Simulation summary

Formula & Space group & Case & Functional & Remark & Result \\
\hline
amorphous SiO2 with 4.1 OH per nm² & - & band of the torsion of OH bonded to Si (the higher in wavenumber of 2 such; one mode per cell) at the reacting site after the step O-H* + HfCl4 → O-HfCl3* + HCl, 1.5 nm² cell & PBEsol & such values missed their lab check in r2SCAN+rVV10; one small patch, and a learned potential made the glass; the product may have lower forms; less sure, as it couples to atoms that were held & ω$_{harm}$ 640 cm^-1 \\
hydrogen-terminated silicon (111) with one hydrogen atom on every surface atom & - & band of the antisymmetric Hf-N stretch of N bonded to two C and Hf (mixed with the rock of CH3 bonded to C; skeletal bend at N bonded to two C and Hf; one mode per cell) at the reacting site after the step Si-H* + Hf(NEtMe)4 → Si-Hf(NEtMe)3* + HNEtMe, simulation cell of 1.2 nm² & rev-vdW-DF2 & the product may have lower forms & ω$_{harm}$ 567 cm^-1 \\
ferroelectric orthorhombic HfO$_2$ & - & H$_\text{i}$, charge +1, C1 symmetry, local vibrational mode: the highest of 3, mainly a stretch of O-H & RPBE at r2SCAN's lattice & - & harmonic vibrational wavenumber 3474 cm^-1 \\
(0001) face of beta-Si$_3$N$_4$ carrying 6.0 NH$_2$ sites and 6.0 NH sites per nm² & - & band of the bend of NH bonded to two Si (the lower in wavenumber of 2 such; 2 modes per cell) at the reacting site before the step N-H* + MoF6 → N-MoF5* + HF, simulation cell of 1.5 nm² & rev-vdW-DF2 & such values missed their lab check in r2SCAN+rVV10 & intensity-weighted band centre (harmonic) 785 cm^-1 \\
otherwise H-covered Ge(001)-2×1, with its top layer of Si & - & band of the bend of H bonded to two Si (mixed with the bend of SiH bonded to two Ge; the higher in wavenumber of 2 such; one mode per cell) at the reacting site after the step Cl* + H* → HCl(g) (with both atoms from the first of two neighbouring top atoms that aren't dimerised (SiH-Cl and SiH-H); each site atom also has an outer H), 2.6 nm² cell & PBEsol & the product may have lower forms & ω$_{harm}$ 724 cm^-1 \\
4H-SiC & P63mc & interstitial H next to interstitial O, 4H polytype, charge -1, Cs symmetry, local vibrational mode: the highest of 4, mainly a stretch of Si-H & PBEsol at r2SCAN's lattice & the structure may be metastable in r2SCAN & harmonic vibrational wavenumber 2046 cm^-1 \\